MnV(BO3)2 (R-3) by r2SCAN+U -> net magnetic moment 0.00 μB per atom
manganous chloride (MnCl2) (Pnnm, no. 58) by HSE06 -> net magnetic moment 0.00 μB per atom
Mo3 Na2 O10 (Fmm2, no. 42) by r²SCAN -> net magnetic moment 0.00 μB per atom
F13 K3 Pd4 (I4/mmm, no. 139) by r²SCAN -> net magnetic moment 0.00 μB per atom
germanium(II) telluride (GeTe) (R-3m, no. 166) by HSEsol -> net magnetic moment 0.00 μB per atom
Ta3C2 (C2/m) by PBE -> net magnetic moment 0.00 μB per atom
Be1 Sc2 Si2 (P4/mbm, no. 127) by r²SCAN -> net magnetic moment 0.00 μB per atom
B3 N3 Sc1 U2 (Cmcm, no. 63) by r²SCAN -> net magnetic moment 0.00 μB per atom